compound & system & functional & remark & area-normalised count of contacts from film aluminum to electrode silicon [per nm²] & min. contact length (film Al to electrode Si) [Å] & mean contact distance between the film's aluminum and the electrode's silicon atoms [Å] & area-normalised count of contacts from film aluminum to electrode tungsten [per nm²] & min. contact length (film Al to electrode W) [Å] & mean contact distance between the film's aluminum and the electrode's tungsten atoms [Å] \\
\hline
a shorted capacitor of wurtzite Al0.86Sc0.14N (0001) between WSi2(110) electrodes & 8 cation planes thick, ordered alloy with zigzag chains of the rarer cation, tetragonal WSi2 strained to fit the film, abrupt single-domain model, at the interface that the polarization points toward & r²SCAN+rVV10 & not checked against measurements; the electrode is strained by up to 7.7%; an electrode reconstructed & 4.9 & 2.53 & 2.60 & 6.6 & 2.71 & 2.95 \\